Computed values

## Ta₃S₅Te, two-dimensional crystal, in-plane εxx = εyy = +2%
PBE results
energy relative to the unstrained cell: 8.798 meV/atom
mean in-plane stress, positive in tension: 2.014 N/m